DFT results

1. trigonal Ga₈Mg₃Li [P3m1]: r2SCAN atomic volume 18.2 A^3/atom
2. orthorhombic AgLaBaTe₃ [Pnma]: r2SCAN+rVV10 G 14 GPa, Young's modulus E 38 GPa
3. Ge8Se7S [P-1], (001) surface: the study of adsorption in HSE06 (starting from r2SCAN+rVV10's structures) CO adsorption energy (HSE06) -0.01 eV
4. MoPt2-type VPt2 [Immm], (013) surface: r2SCAN surface energy 2.07 J/m²
5. cubic ZnTi₆Sb [Pm3̄]: PBEsol computed energy gap 0.00 eV
6. ZnNiGe2O6 [C2/c], start: r²SCAN: spin-polarised G0W0@r2SCAN r²SCAN-based G₀W₀ offset of the lowest unoccupied d level above the conduction band edge 1.53 eV
7. L12 Pt₃Co: r2SCAN minimum site-exchange energy of two unlike atoms 0.56 eV
8. La2O [P4/mmm]: r2SCAN compression modulus 74 GPa
9. cubic Ir₃Th (111) surface [Pm3̄m]: RPA, on RPBE's structures RPA adsorption energy of CO -1.89 eV
10. orthorhombic InNb₄Ti [Cmmm]: r2SCAN, for its lowest face E_surf 1.74 J/m², Φ 4.44 eV
11. defect chalcopyrite HgGa2S4 [I-4]: r2SCAN+rVV10 ρ 4.96 g/cm^3, energy relative to the most stable decomposition products -26 meV/atom, crystal binding energy relative to isolated atoms 3.41 eV/atom; vs experiment: density 5 g/cm³ (defect chalcopyrite)
12. NaTiTaSi2O8(SO4) [Cc]: r2SCAN ρ 3.63 g/cm^3, energy relative to the most stable decomposition products 45 meV/atom, crystal binding energy relative to isolated atoms 6.00 eV/atom
13. hexagonal VNb₂B₆ (101̄3) surface [P6/mmm]: the study of adsorption in HSE06+D4 (starting from r2SCAN's structures) HSE06+D4 adsorption energy of oxygen -1.43 eV
14. orthorhombic Sn₄Sc₅ (001) surface [Pnma]: r2SCAN work function φ 4.04 eV
15. cubic Pt₆ZrSm [Fm3̄m]: r2SCAN formation energy from the elements -1.05 eV/atom
16. orthorhombic LaO₃ [Cmcm]: r2SCAN+rVV10 formation energy from the elements -2.37 eV/atom
17. Zn4Fe4CrRh3O16 [C2/m]: HSE06 computed energy gap 2.36 eV
18. Ga2GeTe [I-42d]: HSE06 formation energy from the elements -0.25 eV/atom
19. Zn2TeSe [R3m]: DD-r2SCANH with spin-orbit coupling excess of the smallest direct bandgap over the fundamental bandgap at the DD-r2SCANH level 0.00 eV
20. BiSbTe3 [R3m]: vdW-DF-cx atomic volume 32.9 A^3/atom
21. tetragonal Ta₂Ce₃N₆ [I4/mmm]: r2SCAN formation energy from the elements -1.62 eV/atom
22. rhombohedral CuBa [R3̄m]: rev-vdW-DF2 atomic volume 34.5 A^3/atom
23. monoclinic Pd₆P (021) surface [P2₁/c]: r2SCAN surface energy 1.51 J/m²
24. Ba2CuO2Cl [R-3m]: HSE06 computed energy gap 3.89 eV